Pb₂TlCsBr₆ (space group #31) / r²SCAN (remark: doubtful: it includes the strain energy of another functional's geometry) / energy of mixing from CsPbBr3 and TlPbBr3 in the Pnma structure: 5.149 meV/atom